DFT results

Calculations on orthorhombic SrPd2Pt2Ag (Imm2, no. 44) with HISS yield an average volume per atom of 19 Å^3/atom.